Calculated properties

* Hf2ReCo3 [P6_3/mmc, No. 194]: LDA formation energy -0.46 eV/atom
* CsInVCl6 [P312, No. 149], udud magnetic order: HSE06 calculated band-gap energy 2.45 eV
* Al2B4As3PSb2 [Cm], +1.5% uniaxial strain along [010]: SCAN+rVV10 calculated band-gap energy 0.62 eV
* Sc6Ru3Ir2 [Immm]: r2SCAN density of electronic states g(E) within roughly 0.4 eV on either side of the Fermi level 0.546 states/eV per atom, G_VRH 48.62 GPa, Young's modulus E in the Hill approximation 130.1 GPa, Poisson's ratio from the Hill-averaged bulk and shear moduli 0.338, polycrystalline longitudinal sound velocity 4.934 km s⁻¹, aggregate shear-wave velocity V_S 2.441 km s⁻¹